Simulation summary

With r2SCAN with spin–orbit coupling, we obtain for electron transport in hambergite (Be2(BO3)(OH)) a Seebeck coefficient at 600 K (doping 1e+18 per cm³) of -505 μV/K, a Seebeck coefficient at 600 K (doping 1e+19 per cm³) of -308 μV/K and a Seebeck coefficient at 600 K (doping 1e+20 per cm³) of -134 μV/K.

With r2SCAN with spin–orbit coupling, we obtain for electron transport in Cu2ZnGeTe4 (I-42m) (remark: The undoped crystal's own electrons and holes change the coefficient by 10 μV/K or more up to 10²⁰ per cm³ at 300 K, up to 10²⁰ at 600 K and up to 10²⁰ at 900 K, and the second set's often at heavier doping and lower temperature too. Those values hang on the overlap, and on giving electrons and holes the same relaxation time. r2SCAN can close a real gap. HSE06 gives these bands a gap of 0.22 eV) a Seebeck coefficient at 600 K (doping 1e+18 per cm³) of -8 μV/K, a Seebeck coefficient at 600 K (doping 1e+19 per cm³) of -12 μV/K, a Seebeck coefficient at 600 K (doping 1e+20 per cm³) of -42 μV/K and a Seebeck coefficient at 600 K (doping 1e+21 per cm³) of -52 μV/K.

With r2SCAN with spin–orbit coupling, we obtain for holes in SrAl2Si2O8 (C2/c) (remark: The holes are so heavy that they may hop rather than move in bands, which the calculation assumes) a Seebeck coefficient at 600 K (doping 1e+18 per cm³) of 782 μV/K, a Seebeck coefficient at 600 K (doping 1e+19 per cm³) of 583 μV/K, a Seebeck coefficient at 600 K (doping 1e+20 per cm³) of 384 μV/K and a Seebeck coefficient at 600 K (doping 1e+21 per cm³) of 184 μV/K.

With r2SCAN with spin–orbit coupling, we obtain for electron transport in C6H16N2O10Te2V2 (P-1) a Seebeck coefficient at 600 K (doping 1e+18 per cm³) of -727 μV/K, a Seebeck coefficient at 600 K (doping 1e+19 per cm³) of -529 μV/K, a Seebeck coefficient at 600 K (doping 1e+20 per cm³) of -330 μV/K and a Seebeck coefficient at 600 K (doping 1e+21 per cm³) of -123 μV/K.

With r2SCAN with spin–orbit coupling, we obtain for electron transport in Sr6Y2Ga4O15 (C2) a Seebeck coefficient at 600 K (doping 1e+18 per cm³) of -473 μV/K, a Seebeck coefficient at 600 K (doping 1e+19 per cm³) of -278 μV/K and a Seebeck coefficient at 600 K (doping 1e+20 per cm³) of -110 μV/K.

Calculations on electrons in CaGaGe (P63/mmc) with r2SCAN with spin–orbit coupling (remark: The undoped crystal's own electrons and holes change the coefficient by 10 μV/K or more up to 10²¹ per cm³ at 300 K, up to 10²¹ at 600 K and up to 10²¹ at 900 K, and the second set's often at heavier doping and lower temperature too. Those values hang on the overlap, and on giving electrons and holes the same relaxation time. r2SCAN can close a real gap. HSE06 gives these bands no gap) yield a Seebeck coefficient at 600 K (doping 1e+18 per cm³) of -34 μV/K, a Seebeck coefficient at 600 K (doping 1e+19 per cm³) of -34 μV/K, a Seebeck coefficient at 600 K (doping 1e+20 per cm³) of -34 μV/K and a Seebeck coefficient at 600 K (doping 1e+21 per cm³) of -32 μV/K.

With HSE06 with spin–orbit coupling, we obtain for electron transport in BaAg2SiTe2Se2 (C2) a Seebeck coefficient at 600 K (doping 1e+18 per cm³) of -471 μV/K, a Seebeck coefficient at 600 K (doping 1e+19 per cm³) of -276 μV/K and a Seebeck coefficient at 600 K (doping 1e+20 per cm³) of -111 μV/K.

With r2SCAN with spin–orbit coupling, we obtain for free holes in ordered Ba0.5Ca0.5ZrO3 (Imm2) a Seebeck coefficient at 600 K (doping 1e+18 per cm³) of 806 μV/K, a Seebeck coefficient at 600 K (doping 1e+19 per cm³) of 607 μV/K, a Seebeck coefficient at 600 K (doping 1e+20 per cm³) of 409 μV/K and a Seebeck coefficient at 600 K (doping 1e+21 per cm³) of 216 μV/K.

With DFT-HSE06, we obtain for free holes in praseodymium pentaphosphide (P21/m) a Seebeck coefficient at 600 K (doping 1e+18 per cm³) of 458 μV/K, a Seebeck coefficient at 600 K (doping 1e+19 per cm³) of 381 μV/K, a Seebeck coefficient at 600 K (doping 1e+20 per cm³) of 204 μV/K and a Seebeck coefficient at 600 K (doping 1e+21 per cm³) of 82 μV/K.

With r2SCAN with spin–orbit coupling, we obtain for electron transport in double perovskite Ca2AlNbO6 a Seebeck coefficient at 600 K (doping 1e+18 per cm³) of -763 μV/K, a Seebeck coefficient at 600 K (doping 1e+19 per cm³) of -565 μV/K, a Seebeck coefficient at 600 K (doping 1e+20 per cm³) of -370 μV/K and a Seebeck coefficient at 600 K (doping 1e+21 per cm³) of -193 μV/K.

With r2SCAN with spin–orbit coupling, we obtain for free holes in ilmenite-type zinc metagermanate (R-3) a Seebeck coefficient at 600 K (doping 1e+18 per cm³) of 877 μV/K, a Seebeck coefficient at 600 K (doping 1e+19 per cm³) of 679 μV/K, a Seebeck coefficient at 600 K (doping 1e+20 per cm³) of 481 μV/K and a Seebeck coefficient at 600 K (doping 1e+21 per cm³) of 284 μV/K.

With DFT-HSE06, we obtain for free holes in KDyS2 (R-3m) a Seebeck coefficient at 600 K (doping 1e+18 per cm³) of 651 μV/K, a Seebeck coefficient at 600 K (doping 1e+19 per cm³) of 453 μV/K, a Seebeck coefficient at 600 K (doping 1e+20 per cm³) of 259 μV/K and a Seebeck coefficient at 600 K (doping 1e+21 per cm³) of 97 μV/K.